orthorhombic W<sub>4</sub>Ga in Cmme, No. 67 | r2SCAN meta-GGA | ρ 16.82 g/cm3 | energy above the convex hull of competing phases 130 meV atom⁻¹ | cohesive energy per atom 6.83 eV/atom | DOS(E<sub>F</sub>) 0.51 per eV per atom
trigonal Na<sub>4</sub>Sn<sub>3</sub>GeP<sub>4</sub> in P3m1, No. 156 | r2SCAN+rVV10 | ρ 3.69 g/cm3 | energy above the convex hull of competing phases 14 meV atom⁻¹ | cohesive energy per atom 3.14 eV/atom